DFT results

Formula  Symmetry  Case  Theory  Calculated band gap [eV]
GaAl$_3$Sb$_2$As$_2$  Pm, #6  +2% axial strain in the [010] direction  GW (G0W0 from PBEsol)  0.86